{"compound": "monoclinic Ga3AlN2As2", "space_group": "Pm", "system": "neutral lithium interstitial, 32-atom simulation cell", "method": "PBEsol", "density of states within about 0.4 eV of the Fermi energy [states/eV per atom]": 0.120}
{"compound": "tetragonal Co8Al (001) surface", "space_group": "I4/mmm", "system": "t_film = 7.0 Å", "method": "PBEsol", "specific surface energy [J/m2]": 2.9}